Simulation summary

Calculations on N4 Ta1 Zr4 (I4/m) (ε_biax = +1% in the (001) plane) with r²SCAN yield a density of states N(E) averaged over approximately EF ± 0.2 eV of 0.303 states/eV per atom, a strain energy per atom of 4.525 meV per atom and a direction-averaged in-plane stress σip (positive for tension) of 5.595 GPa.
With vdW-DF-cx, we obtain for Os1 Rh8 Ru1 (P2/m) a density of states N(E) averaged over approximately EF ± 0.2 eV of 1.173 states/eV per atom.